Calculated properties

As1 Cu3 S4 (P-43m) was studied in v2-sregTM, where its electronic DOS in a window of about ±0.4 eV centered on the Fermi energy equals 0.382 states/eV per atom.
Nb5 Ta2 (C2/m) was studied in DFT-HSE06, where its electronic DOS in a window of about ±0.4 eV centered on the Fermi energy equals 1.095 states/eV per atom.
A F dopant on an O site (site 3 of 3) in Ba2 Fe3 O8 Y1 (P4/mmm) (12.5% F-doped) was studied in PBEsol+SOC (remark: not the ground state), where its electronic DOS in a window of about ±0.4 eV centered on the Fermi energy equals 0.440 states/eV per atom, its total spin magnetic moment of the cell equals 12.45 Bohr magnetons, its largest atomic spin magnetic moment equals 3.649 Bohr magnetons and its largest orbital moment magnitude on any atom equals 0.083 Bohr magnetons.
Neutral antisite Ni on the Pt sublattice in Cu3 Ni2 Pt1 (Cm) (supercell size: 36 atoms) was studied in OFR2 (remark: doubtful: the cells may be in different spin or electronic states, so their differences needn't come from the stated change), where its electronic DOS in a window of about ±0.4 eV centered on the Fermi energy equals 1.037 states/eV per atom and its total spin magnetic moment of the cell equals 4.647 Bohr magnetons.
Within HISS+SOC, Pt8AgPd3Ge4 (Cm) is found to have an electronic DOS in a window of about ±0.4 eV centered on the Fermi energy of 0.242 states/eV per atom.
Within SCAN+rVV10, S5 Te3 V2 W2 (Pm) is found to have an electronic DOS in a window of about ±0.4 eV centered on the Fermi energy of 0.494 states/eV per atom.
Within SCAN, Mg3RhAl3Si2 (P31m) is found to have an electronic DOS in a window of about ±0.4 eV centered on the Fermi energy of 0.314 states/eV per atom.
Within DFT-HSE06, C2 Ta3 Zn1 (P6$_3$/mmc) is found to have an electronic DOS in a window of about ±0.4 eV centered on the Fermi energy of 0.301 states/eV per atom.
VWGeSi3 (Amm2) was studied in r2SCAN+rVV10, where its electronic DOS in a window of about ±0.4 eV centered on the Fermi energy equals 0.312 states/eV per atom.
A Pt dopant on a Ni site (site 1 of 3) in Co4 Cu3 Ni3 (P3m1) (16.7% Pt-doped) was studied in DFT-r2SCAN, where its electronic DOS in a window of about ±0.4 eV centered on the Fermi energy equals 0.805 states/eV per atom, its near-E$_F$ spin polarization equals -62.91 %, its total spin magnetic moment of the cell equals 17.61 Bohr magnetons and its largest atomic spin magnetic moment equals 1.987 Bohr magnetons.
Co5Pt3Ni6 (P3m1) was studied in rev-vdW-DF2, where its electronic DOS in a window of about ±0.4 eV centered on the Fermi energy equals 1.276 states/eV per atom, its near-E$_F$ spin polarization equals -63.14 % and its largest atomic spin magnetic moment equals 1.774 Bohr magnetons.
A neutral Ni-site vacancy (next to 4 Mn and 8 Ni) in Fe1 Mn1 Ni6 (P4/mmm) (supercell size: 32 atoms) was studied in DFT-r2SCAN, where its electronic DOS in a window of about ±0.4 eV centered on the Fermi energy equals 0.538 states/eV per atom, its near-E$_F$ spin polarization equals -42.46 %, its total spin magnetic moment of the cell equals 41.78 Bohr magnetons and its largest atomic spin magnetic moment equals 3.665 Bohr magnetons.
Within DFT-HSE06, Mg1 Rh4 Zn3 (R-3m) is found to have an electronic DOS in a window of about ±0.4 eV centered on the Fermi energy of 0.420 states/eV per atom.
Al3 Y3 Zn2 (Cmcm) was studied in DFT-r2SCAN, where its electronic DOS in a window of about ±0.4 eV centered on the Fermi energy equals 0.627 states/eV per atom.
Within DFT-r2SCAN, Al2 Sc1 (Cmmm) is found to have an electronic DOS in a window of about ±0.4 eV centered on the Fermi energy of 0.367 states/eV per atom.
A neutral Fe vacancy (13-fold site) in Fe6Ge2P (P-62m) (27-atom cell) was studied in DFT-PBEsol, where its electronic DOS in a window of about ±0.4 eV centered on the Fermi energy equals 0.761 states/eV per atom, its near-E$_F$ spin polarization equals -65.41 %, its total spin magnetic moment of the cell equals 31.74 Bohr magnetons and its largest atomic spin magnetic moment equals 2.397 Bohr magnetons.
Within AM05, Cr substituting for Pt in PtMn (P4/mmm) (1 in 16) is found to have an electronic DOS in a window of about ±0.4 eV centered on the Fermi energy of 0.686 states/eV per atom, a near-E$_F$ spin polarization of 6.85 %, a total spin magnetic moment of the cell of 3.794 Bohr magnetons and a largest atomic spin magnetic moment of 3.400 Bohr magnetons.
Within r2SCAN+rVV10, Mn3FeB2C2 (Pm) is found to have an electronic DOS in a window of about ±0.4 eV centered on the Fermi energy of 0.375 states/eV per atom, a near-E$_F$ spin polarization of 12.00 % and a largest atomic spin magnetic moment of 3.021 Bohr magnetons.
A neutral S self-interstitial in La6 N1 S2 Se3 (C2/m) (supercell size: 36 atoms) was studied in r2SCAN+SOC, where its electronic DOS in a window of about ±0.4 eV centered on the Fermi energy equals 0.394 states/eV per atom.
Within DFT-HSE06, neutral antisite Pt on the Ge sublattice in Ge1 Pt2 Y1 (P6$_3$/mmc) (supercell size: 32 atoms) is found to have an electronic DOS in a window of about ±0.4 eV centered on the Fermi energy of 0.364 states/eV per atom.
A neutral Pt self-interstitial in Ca2 Pd1 Pt3 Si4 (C222) (supercell size: 30 atoms) was studied in optB88-vdW, where its electronic DOS in a window of about ±0.4 eV centered on the Fermi energy equals 0.413 states/eV per atom.
Within DFT-r2SCAN, ZrIr2Pd (P4/mmm) is found to have an electronic DOS in a window of about ±0.4 eV centered on the Fermi energy of 0.661 states/eV per atom.
Within optB88-vdW, C2 Sc3 (R-3c) is found to have an electronic DOS in a window of about ±0.4 eV centered on the Fermi energy of 0.675 states/eV per atom.
A neutral Sc self-interstitial in Sc1 Se8 Zr4 (R-3m) (supercell size: 26 atoms) was studied in DFT-HSE06, where its electronic DOS in a window of about ±0.4 eV centered on the Fermi energy equals 0.383 states/eV per atom.
Within HISS, a neutral Ba vacancy in Ba2Au (I4/mcm) (24-atom cell) is found to have an electronic DOS in a window of about ±0.4 eV centered on the Fermi energy of 0.765 states/eV per atom.
Within DFT-PBEsol, a neutral H interstitial in Ca3Mg2Ag (C2/m) (36-atom cell) is found to have an electronic DOS in a window of about ±0.4 eV centered on the Fermi energy of 0.740 states/eV per atom.
Within r2SCAN+rVV10+SOC, a Cd dopant on a Pt site in Cu3Au-type Pt$_3$In (site fraction 1/24) is found to have an electronic DOS in a window of about ±0.4 eV centered on the Fermi energy of 0.572 states/eV per atom.
A neutral Al self-interstitial in Al2 Zn13 (R-3m) (supercell size: 30 atoms) was studied in HISS, where its electronic DOS in a window of about ±0.4 eV centered on the Fermi energy equals 0.187 states/eV per atom.
Within DFT-PBEsol, a Na dopant on an Y site in CaC2-type YC$_2$ (site fraction 1/8) is found to have an electronic DOS in a window of about ±0.4 eV centered on the Fermi energy of 0.229 states/eV per atom.
A Bi dopant on a Ge site in a sheet of Al1 Ge1 Te3 (site fraction 1/4) was studied in DFT-PBEsol, where its electronic DOS in a window of about ±0.4 eV centered on the Fermi energy equals 0.376 states/eV per atom.
Ge2 Si5 Sn1 (P3m1) was studied in DFT-HSE06, where its electronic DOS in a window of about ±0.4 eV centered on the Fermi energy equals 0.069 states/eV per atom.
Sb substituting for As in Ta4AuC2As (P-6m2) (1 in 4) was studied in r2SCAN+SOC, where its electronic DOS in a window of about ±0.4 eV centered on the Fermi energy equals 0.337 states/eV per atom.